Task: estimate the TASK result for trigonal Ca3YAl8 (P3m1).
Answer: density of states within about 0.4 eV of the Fermi energy 0.441 states/eV per atom

Q: What does LDA give for N substituting for O (site 5 of 6) in Cd3InGaO6 (R3m) (4.17% N)?
A: The total magnetization of the cell is 1.073 μB and the maximum spin magnetic moment on a single atom is 0.580 μB.

Task: estimate the HSE06 result for the (11-20) surface of MgCdZn2Te4 (R3m) (4.4 Å film).
Answer: ionization potential (IP) 6.06 eV

Task: estimate the r²SCAN result for an As-for-Fe substitution in cubic perovskite BaFeO3 (1 in 7) (remark: doubtful).
Answer: ΔE_sub -0.09 eV

Task: estimate the PBEsol result for a (010)-oriented monoclinic MgCdTe2 surface (Cm) (9.2 Å film).
Answer: E_surf 0.31 J/m^2

Q: What does HSE06 give for Ga substituting for Tl in KTlO2 (R-3m) (1 in 13) (remark: doubtful: it includes the strain energy of another functional's geometry)?
A: The ΔE_sub is -2.54 eV.

Q: What does r²SCAN give for In substituting for Ag in AgAlS2 (P3m1) (1 in 9)?
A: The a-axis length is 3.525 Å, the c lattice constant is 6.969 Å, the mean dopant–neighbour distance over the 4 closest atoms is 2.948 Å and the relative variation of the volume per atom is 2.168 %.

Task: estimate the EV93 result for a (100)-oriented monoclinic Ca3PdZn8 surface (C2/m) (13.1 Å film).
Answer: density of states within about 0.2 eV of the Fermi energy 0.436 states/eV per atom